DFT results

According to DFT-r2SCAN, a neutral Cu-on-In antisite (4-fold site) in CuIn5Se8 in F-43m (28-atom cell) has an average outward movement of the atoms coordinating the defect site of -0.139 Å and a largest displacement magnitude among host-lattice atoms of 0.139 Å.